Computed values

perovskite SrTiO3 with 1 Zr for Ti in 4 formula units, (001) film at +3% biaxial strain, space group P1, pseudocubic axes a ≤ b, single domain at 0 K and fixed strain by DFT (LDA) (remark: the same calculation in r2SCAN+rVV10 missed its lab check; a very soft mode makes the permittivity uncertain normal to the film; for one orientation of the dopants; the cell is polar, so this may be a frozen ferroelectric's response; omits the quantum motion that keeps real SrTiO3 non-polar) → lowest principal static dielectric constant 43.6, intermediate principal static dielectric constant 58.2, static relative permittivity εr (maximum principal value) 102
perovskite CaTiO3 with 7 Hf for Ti in 8 formula units, one quasi-random cell, stress-free, space group P-1, pseudocubic axes a ≤ b ≤ c, single domain at 0 K and fixed strain by DFT (LDA) (remark: the same calculation in r2SCAN+rVV10 missed its lab check; r2SCAN+rVV10 overestimates undoped CaTiO3's permittivity) → lowest principal static dielectric constant 32.1, intermediate principal static dielectric constant 33.5, static relative permittivity εr (maximum principal value) 50.9